r2SCAN run on HSr9Tl4 (I4/m, tetragonal) finished: imaginary part of the dielectric constant due to interband transitions at 3 eV = 6.5, imaginary part of the dielectric constant due to interband transitions at 5 eV = 3.6
r2SCAN run on AlIn2MgSr (I-4m2, tetragonal) finished: imaginary part of the dielectric constant due to interband transitions at 3 eV = 18, imaginary part of the dielectric constant due to interband transitions at 5 eV = 3.7
r2SCAN run on NdPtSn (P-62m, hexagonal) finished: imaginary part of the dielectric constant due to interband transitions at 3 eV = 19, imaginary part of the dielectric constant due to interband transitions at 5 eV = 9.2
r2SCAN run on C2HfTi2 (R-3m, rhombohedral) finished: imaginary part of the dielectric constant due to interband transitions at 3 eV = 14, imaginary part of the dielectric constant due to interband transitions at 5 eV = 9.8